crystal  space group  case  method  remark  result
ZnPdLa$_{4}$  P4/mcc, No. 124  (101) facet, 9.3 Å film  PBEsol  -  mean NN distance 2.961 angstrom; film thickness measured between the outermost atomic centers 7.847 angstrom; min. internuclear distance 2.838 angstrom
AlPt$_{2}$CaSi  P4/nmm, No. 129  (100) facet, 4.1 Å film  r2SCAN  -  mean NN distance 2.488 angstrom; film thickness measured between the outermost atomic centers 2.864 angstrom; min. internuclear distance 2.340 angstrom
In$_{2}$S$_{2}$Se  C2/c, No. 15  (001) facet, 8.9 Å film  HSE06  -  mean NN distance 2.523 angstrom; film thickness measured between the outermost atomic centers 6.431 angstrom; min. internuclear distance 2.471 angstrom
chromium  Im-3m, No. 229  (311) facet, 3.8 Å film  r2SCAN  doubtful  mean NN distance 2.527 angstrom; film thickness measured between the outermost atomic centers 3.570 angstrom; min. internuclear distance 2.471 angstrom
Cu$_{4}$Pt$_{2}$Co  Immm, No. 71  (100) facet, 4.0 Å film  r2SCAN  -  mean NN distance 2.477 angstrom; film thickness measured between the outermost atomic centers 2.613 angstrom; min. internuclear distance 2.181 angstrom
FeAsTe  P2$_{1}$/c, No. 14  (010) facet, 9.1 Å film  r2SCAN  -  mean NN distance 2.359 angstrom; film thickness measured between the outermost atomic centers 7.908 angstrom; min. internuclear distance 2.246 angstrom
AgAu$_{4}$Mn  P4/mmm, No. 123  (110) facet, 9.5 Å film  r2SCAN  not the ground state  mean NN distance 2.813 angstrom; film thickness measured between the outermost atomic centers 7.397 angstrom; min. internuclear distance 2.783 angstrom
Sn$_{2}$Ti$_{2}$Sc$_{2}$N  I4/mmm, No. 139  (001) facet, 7.4 Å film  r2SCAN  -  mean NN distance 2.372 angstrom; film thickness measured between the outermost atomic centers 4.440 angstrom; min. internuclear distance 2.087 angstrom
quicklime  P6$_{3}$/mmc, No. 194  (0001) facet, 9.5 Å film  HSE06  -  mean NN distance 2.300 angstrom; film thickness measured between the outermost atomic centers 7.090 angstrom; min. internuclear distance 2.300 angstrom
Hf2C  Fd-3m  (001) surface, 13.8 Å film  r2SCAN  -  mean NN distance 2.240 angstrom; film thickness measured between the outermost atomic centers 11.67 angstrom; min. internuclear distance 2.214 angstrom
Sc$_{3}$GeN  P4/mbm, No. 127  (100) facet, 6.1 Å film  r2SCAN  -  mean NN distance 2.262 angstrom; film thickness measured between the outermost atomic centers 5.406 angstrom; min. internuclear distance 2.041 angstrom
CoSc$_{2}$Mg$_{2}$  I4/mmm, No. 139  (101) facet, 12.3 Å film  r2SCAN  -  mean NN distance 2.716 angstrom; film thickness measured between the outermost atomic centers 11.95 angstrom; min. internuclear distance 2.344 angstrom
Cd$_{3}$S$_{2}$Te  Imm2, No. 44  (100) facet, 8.5 Å film  HSE06  -  mean NN distance 2.541 angstrom; film thickness measured between the outermost atomic centers 7.385 angstrom; min. internuclear distance 2.467 angstrom
VNbSi  Pnma, No. 62  (001) facet, 15.7 Å film  r2SCAN  -  mean NN distance 2.493 angstrom; film thickness measured between the outermost atomic centers 14.17 angstrom; min. internuclear distance 2.431 angstrom
MnGeSe$_{4}$  P2/m, No. 10  atomically thin sheet, 1 layer  r2SCAN+rVV10  -  mean NN distance 2.487 angstrom; thickness t measured between outermost atomic centres 2.921 angstrom; lattice parameter a 3.510 angstrom; b-axis lattice constant 6.238 angstrom
ordered Hg$_{0.5}$Zn$_{0.5}$Se$_{0.25}$Te$_{0.75}$  P3m1, No. 156  (11-20) facet, 4.4 Å film  r2SCAN  -  mean NN distance 2.574 angstrom; film thickness measured between the outermost atomic centers 3.026 angstrom; min. internuclear distance 2.565 angstrom